Q: What does DFT-r2SCAN give for Ca incorporated on the Ga sublattice in cubic GaP?
A: The Q_Bader(Ca), q = 0 is 1.40 e and the Q_Bader(Ca), q = -1 is 1.37 e.